When the gas-phase DEA reaction SiF2ClI + e⁻ → SiFClI⁻ + F is calculated with r2SCAN-D4//ωB97X-D3(BJ) (remark: not checked against measurements), the reaction threshold energy from thermochemistry at 0 K is 3.66 eV. We ran ωB97M-V//ωB97X-D3(BJ) on the gas-phase dissociative electron attachment e⁻ + SH(NEtMe) → SH⁻ + NEtMe (remark: not checked against measurements) and found that its reaction threshold energy from thermochemistry at 0 K is 0.24 eV. When the gas-phase dissociative ionization e⁻ + Mo(PhEt)2 → Mo(PhEt) + PhEt⁺ + 2 e⁻ (PhEt: ethylbenzene) is calculated with PBE0-D3(BJ)//ωB97X-D3(BJ) (remark: not checked against measurements), the reaction threshold energy from thermochemistry at 0 K is 12.14 eV. We ran ωB97M-V//ωB97X-D3(BJ) on the electron-induced dipolar dissociation of gaseous SeBr(NH2) into SeBr⁺ and NH2⁻ (remark: not checked against measurements) and found that its reaction threshold energy from thermochemistry at 0 K is 10.97 eV. We ran PBE0-D3(BJ)//ωB97X-D3(BJ) on the gas-phase DEA channel Ru(C6H6) + e⁻ → Ru⁻ + C6H6 (remark: not checked against measurements; an atom's spin-orbit lowering may be too small) and found that its reaction threshold energy from thermochemistry at 0 K is 0.99 eV. We ran PBE0-D3(BJ)//ωB97X-D3(BJ) on the dipolar dissociation (DD) channel e⁻ + SnH2I2 → I⁻ + [SnH2I]⁺ + e⁻ (gas phase) (remark: not checked against measurements) and found that its reaction threshold energy from thermochemistry at 0 K is 7.25 eV. We ran B2GP-PLYP-D3(BJ)//ωB97X-D3(BJ) on the gas-phase ion-pair formation e⁻ + AlH2Me → AlH2⁺ + CH3⁻ + e⁻ (remark: not checked against measurements) and found that its reaction threshold energy from thermochemistry at 0 K is 10.53 eV. When the gas-phase electron-impact dissociative ionization SnHF + e⁻ → F⁺ + SnH + 2e⁻ is calculated with PBE0-D3(BJ)//ωB97X-D3(BJ) (remark: not checked against measurements), the reaction threshold energy from thermochemistry at 0 K is 22.23 eV. When the gas-phase dissociative ionization e⁻ + TaCpCl4 → TaCl4 + Cp⁺ + 2 e⁻ is calculated with B2GP-PLYP-D3(BJ)//ωB97X-D3(BJ) (remark: not checked against measurements), the reaction threshold energy from thermochemistry at 0 K is 11.39 eV. We ran B2GP-PLYP-D3(BJ)//ωB97X-D3(BJ) on the gas-phase dissociative electron attachment e⁻ + SeCl(NHMe) → SeCl⁻ + NHMe (remark: not checked against measurements) and found that its reaction threshold energy from thermochemistry at 0 K is 0.11 eV. We ran ωB97M-V//ωB97X-D3(BJ) on dissociative electron attachment to gas-phase Mg(OAc)2 producing Mg(OAc)⁻ and OAc (remark: not checked against measurements) and found that its reaction threshold energy from thermochemistry at 0 K is 4.68 eV. When the gas-phase DEA channel SeH(CH=CH2) + e⁻ → SeH⁻ + C2H3 is calculated with PBE0-D3(BJ)//ωB97X-D3(BJ) (remark: not checked against measurements), the reaction threshold energy from thermochemistry at 0 K is 1.01 eV. When the gas-phase electron-impact dissociative ionization Re(O)H + e⁻ → O⁺ + ReH + 2e⁻ is calculated with r2SCAN-D4//ωB97X-D3(BJ) (remark: not checked against measurements; includes a large, rough spin-orbit shift; a ground state's spin is unsure), the reaction threshold energy from thermochemistry at 0 K is 20.54 eV. We ran ωB97M-V//ωB97X-D3(BJ) on the gas-phase dissociative ionization e⁻ + Ti(NEt2)2 → Ti(NEt2) + NEt2⁺ (rearranged) + 2 e⁻ (remark: not checked against measurements; a ground state's spin is unsure) and found that its reaction threshold energy from thermochemistry at 0 K is 8.56 eV. When the gas-phase dissociative electron attachment e⁻ + SbCl2(SMe) → SbCl2 + SMe⁻ is calculated with ωB97M-V//ωB97X-D3(BJ) (remark: not checked against measurements), the reaction threshold energy from thermochemistry at 0 K is 0.69 eV. We ran PBE0-D3(BJ)//ωB97X-D3(BJ) on the gas-phase dissociative ionization e⁻ + (SiMe2OMe)2O → (CH3)2SiOSi(CH3)2OCH3 + OCH3⁺ (rearranged) + 2 e⁻ (parent molecule: 1,3-dimethoxytetramethyldisiloxane) (remark: not checked against measurements) and found that its reaction threshold energy from thermochemistry at 0 K is 12.28 eV. When the dipolar dissociation (DD) channel e⁻ + ZrCl4(PH3) → Cl⁻ + [ZrCl3(PH3)]⁺ + e⁻ (gas phase) is calculated with ωB97M-V//ωB97X-D3(BJ) (remark: not checked against measurements), the reaction threshold energy from thermochemistry at 0 K is 7.58 eV. When the gas-phase dissociative ionization e⁻ + CF3CHO → CF2CHO + F⁺ + 2 e⁻ (parent molecule: trifluoroacetaldehyde) is calculated with ωB97M-V//ωB97X-D3(BJ), the reaction threshold energy from thermochemistry at 0 K is 22.24 eV. When GaI(g) + e⁻ → Ga(g) + I⁻(g) is calculated with B2GP-PLYP-D3(BJ)//ωB97X-D3(BJ) (remark: not checked against measurements), the reaction threshold energy from thermochemistry at 0 K is 0.60 eV. We ran ωB97M-V//ωB97X-D3(BJ) on the gas-phase ion-pair formation e⁻ + Pd(allyl)2 → Pd(allyl)⁺ + allyl⁻ + e⁻ (remark: not checked against measurements) and found that its reaction threshold energy from thermochemistry at 0 K is 8.71 eV. When the gas-phase reaction e + GaH3(OH2) → H2O⁺ + GaH3 + 2e is calculated with ωB97M-V//ωB97X-D3(BJ) (remark: not checked against measurements), the reaction threshold energy from thermochemistry at 0 K is 12.93 eV. When the gas-phase dissociative electron attachment e⁻ + RuCp(CO)2 → Ru(CO)2 + Cp⁻ is calculated with ωB97M-V//ωB97X-D3(BJ) (remark: not checked against measurements), the reaction threshold energy from thermochemistry at 0 K is 2.38 eV. We ran ωB97M-V//ωB97X-D3(BJ) on the gas-phase ion-pair formation e⁻ + RhCp(C2Me2)(CO) → RhCp(CO)⁻ + MeC≡CMe⁺ + e⁻ (C2Me2: 2-butyne) (remark: not checked against measurements) and found that its reaction threshold energy from thermochemistry at 0 K is 9.52 eV. When the GeBrI2⁺ + Br + 2e⁻ channel in electron ionization of gaseous GeBr2I2 is calculated with r2SCAN-D4//ωB97X-D3(BJ) (remark: not checked against measurements), the reaction threshold energy from thermochemistry at 0 K is 10.71 eV.